Computed values

[r²SCAN] platinum aluminum oxide (Pt2AlO6) (space group Pnnm, #58): logarithmic volume derivative of the magnetic moment = 0.08, hydrostatic bulk modulus = 167 GPa